DFT results

formula & space group & system & method & result \\
\hline
Sn0.881S0.119O2 & P42/mnm, tetragonal & random solid solution & HSE06 hybrid DFT & computed E_gap with SO coupling 2.28 eV \\
ZnGa0.5Rh1.5O4 & Fd-3m, cubic & random solid solution & HSE06 hybrid DFT & computed E_gap with SO coupling 3.20 eV \\
CdTe0.486Se0.514 & F-43m, cubic & random solid solution & HSE06 hybrid DFT & computed E_gap with SO coupling 1.22 eV; computed bowing parameter b of the energy gap 0.50 eV; optical bowing coefficient including spin–orbit interaction 0.55 eV \\
ZrSe1.875S1.125 & P21/m, monoclinic & random solid solution & HSE06 hybrid DFT & computed E_gap with SO coupling 1.42 eV; computed direct band gap 1.60 eV; computed bowing parameter b of the energy gap 0.43 eV \\